{"formula": "isolated neutral Al–V atom pair", "case": "lowest electronic state found, relative to the separated-atom limit", "xc": "scalar-relativistic MP2", "remark": "not checked against measurements", "interaction energy at a separation of 0.45 Å [eV]": 876.9, "interaction energy at a separation of 0.5 Å [eV]": 646.2, "interaction energy at a separation of 0.6 Å [eV]": 380.6, "interaction energy at a separation of 0.7 Å [eV]": 244.9, "interaction energy at a separation of 0.8 Å [eV]": 162.7, "interaction energy at a separation of 0.9 Å [eV]": 106.0}
{"formula": "cleavage of hydrogen from surface-bound CHCHCHCHC, with CHCCHCHC and H both staying adsorbed, on θ-CuAl2(001) terminated by aluminum", "xc": "rev-vdW-DF2", "C-H bond length in the transition state (breaking bond) [angstrom]": 1.57, "magnitude of the imaginary vibrational wavenumber at the saddle point, slab kept rigid [cm-1]": 744, "net Bader charge on the adsorbate in the activated complex [e]": -3.85, "E_ZPE(TS) − E_ZPE(IS) [eV]": -0.15}